DFT results

Crystal & System & Method & Shortest P_ads–Pd_surf bond distance [Å] \\
\hline
PH₃ on an otherwise clean Pd(111) surface & coverage 0.95 per nm², intact & rev-vdW-DF2 & 2.44 \\